DFT results

Crystal  System  Method  Remark  out-of-plane polar displacement of cations relative to anions in cation layer 2 [Å]  out-of-plane polar displacement of cations relative to anions in cation layer 3 [Å]  out-of-plane polar displacement of cations relative to anions in cation layer 4 [Å]  out-of-plane polar displacement of cations relative to anions in cation layer 5 [Å]  out-of-plane polar displacement of cations relative to anions in cation layer 6 [Å]  out-of-plane polar displacement of cations relative to anions in cation layer 7 [Å]
MFM capacitor at V = 0 (film: Pca21 Hf0.5Zr0.5O2 (001), both electrodes: Mo (110))  8 cation planes thick, ordered alloy, bcc Mo strained to fit the film, abrupt single-domain model, polarization counted from cubic fluorite, polarized from bottom to top, with one O vacancy in the outermost layer at the top interface, one per 79 Å², neutral cell, planes counted from the interface that the polarization points away from  r2SCAN+rVV10  not checked against measurements  0.27  0.29  0.29  0.29  0.30  0.30